BaFeGaO4 (Cmc21) by HSE06 hybrid DFT -> calculated bandgap 4.69 eV
GeSi2O6 (C2, monoclinic) by DD-r2SCANH with spin-orbit coupling -> calculated bandgap 9.39 eV
Mn6Ta3Ti3Ge5Si (Pm, monoclinic) by r2SCAN meta-GGA -> calculated bandgap 0.00 eV
CuSi (P6_3/mmc, hexagonal) by r2SCAN meta-GGA -> calculated bandgap 0.00 eV
Hf2B (C2/m, monoclinic) by r2SCAN meta-GGA -> calculated bandgap 0.00 eV
Pd5MnAs (P4/mmm, tetragonal) by r2SCAN meta-GGA -> calculated bandgap 0.00 eV
In4C3PH11F12 (Cm, monoclinic) by HSE06 hybrid DFT -> calculated bandgap 3.75 eV
NiCdMg3Ca2S7 (Pc, monoclinic) by HSE06 hybrid DFT -> calculated bandgap 2.00 eV
SnAlCuGeAs4 (I-4, tetragonal) by HSE06 with spin-orbit coupling -> calculated bandgap 0.52 eV
mercury(I) oxide (Hg2O) (Cmcm, orthorhombic) by r2SCAN+rVV10 -> calculated bandgap 1.02 eV
BeCN2 (Pca21) by r2SCAN meta-GGA -> calculated bandgap 2.32 eV
NiGdO2 (C2/m, monoclinic) by HSE06 hybrid DFT -> calculated bandgap 2.72 eV
TaLaNaCsO5 (P4/nmm, tetragonal) by r2SCANh -> calculated bandgap 5.08 eV
Ga2AlAs3 (Imm2) by HSE06 hybrid DFT -> calculated bandgap 1.82 eV
kesterite Cu2ZnSiS4 (I-4) by HSE06 hybrid DFT -> calculated bandgap 2.99 eV [observed: Cu2ZnSiS4 (wurtz-stannite, Pmn21): band gap = 3.1 eV (indirect, E parallel to c, extrapolated to 0 K)]
Re3Ge (Pm-3n, cubic) by r2SCAN meta-GGA -> calculated bandgap 0.00 eV